Simulation summary

Formula	Symmetry	System	Method	Result
Cu3VSe4	I-42m	-	r2SCAN	net magnetic moment μ 0.00 Bohr magnetons per atom
Ge2Ru2O9	Cm	-	r²SCAN+rVV10	ΔE_f -1.33 eV per atom
Hf2Pt2SnGe	I-42d	-	r²SCAN+rVV10	mean atomic volume 20.1 Å³ per atom
MgRhSn2	C2/m	(010) surface plane	r2SCAN	surface energy σ 0.87 J/m2
Co2Al2Ge	P-3m1	(01-11) surface, slab: large	r2SCAN	adsorption energy E_ads of Cl at the r2SCAN level -1.66 eV; ΔE_ads(OH) at the r²SCAN level -1.27 eV; r2SCAN adsorption energy of Cl relative to that of OH -0.39 eV
Th7Co4Ge2Si7	Pm	compare: mixture	PBEsol against the same mixture relaxed again	PBEsol energy relative to the mixture of competing phases 29 meV atom⁻¹
In2IBr	Amm2	interstitial H	the study of a defect (r²SCAN+rVV10, against HSE06's band edges)	defect formation energy (DFE) with E_F at the center of the band gap, under defect-favoring growth conditions 1.58 eV
Mn5Co2N	Cmmm	-	r2SCAN	B_0 128 GPa